With r²SCAN, we obtain for Se-site P (P_Se) (site 2 of 5) in a sheet of W2Mo3Se10 (1 of 20 replaced) an ionization potential of 5.42 eV.

Calculations on the (100) surface of RbCaCl3 (P4/mbm) (11.1 Å film) with WC yield an ionization potential of 6.73 eV.

With r²SCAN, we obtain for the (110) facet of cubic CsBaIrH6 (F-43m) (film thickness 8.8 Å) an ionization potential of 4.19 eV.

Calculations on the (001) facet of orthorhombic Ba5P4 (Cmce) (film thickness 4.2 Å) with HSE06 yield an ionization potential of 2.02 eV.

With MS1, we obtain for the (11-20) facet of trigonal NaAg2TlSe2 (P-3m1) (film thickness 6.7 Å) an ionization potential of 4.89 eV.

Calculations on a 2D form of monoclinic GeSb2SeTe3 (Pm) (1L) with r²SCAN+rVV10 (remark: doubtful) yield an ionization potential of 5.45 eV.

In experiments on Rb2Te (phase not stated), the ionisation energy is 3.7 eV (photoemission threshold). With HSE12s+SOC, we obtain for the (110) facet of α-Rb2Te (film thickness 9.4 Å) an ionization potential of 3.34 eV.

Calculations on Se-site Te (Te_Se) (site 1 of 7) in a sheet of In2Ga6Se7S (1 of 14 replaced) with HSE06 yield an ionization potential of 6.24 eV.

Calculations on the (11-20) surface of BaRuPtO6 (P312) (5.3 Å film) with optB88-vdW yield an ionization potential of 5.79 eV.

With r²SCAN+D4, we obtain for the (100) facet of tetragonal ThCl4 (I4_1/a) (film thickness 9.7 Å) an ionization potential of 8.63 eV.

With HISS, we obtain for the (11-20) facet of rhombohedral Ga5NP3As (R3m) (film thickness 7.5 Å) an ionization potential of 6.00 eV.

Calculations on the (110) facet of cubic MgZrIrAl (F-43m) (film thickness 4.5 Å) with HSE06 yield an ionization potential of 3.97 eV.